Computed values

Q: What does B2GP-PLYP-D3(BJ)//ωB97X-D3(BJ) give for the gas-phase dissociative electron attachment e⁻ + V(NMe2) → V⁻ + NMe2 (remark: not checked against measurements)?
A: The thermochemical threshold Eth(0 K) is 2.48 eV.

Task: estimate the ωB97X-D3(BJ) result for the transition state of the gas-phase reaction CoCp(CO) + SiF(OH)(OSiH3)2 → CoH(OSiF(OSiH3)2)Cp(CO) (triplet path; second reactant: a molecular model of a silanol beside a fluoride; surface modeled: silica).
Answer: length of the breaking H–O bond 1.55 Å, Mayer bond order (MBO) of the H–O bond being broken 0.13, forming Co–H bond length 1.48 Å, Mayer bond order between the bond-forming Co and H atoms 0.65, forming Co–O bond length 1.97 Å and Mayer bond order between the bond-forming Co and O atoms 0.54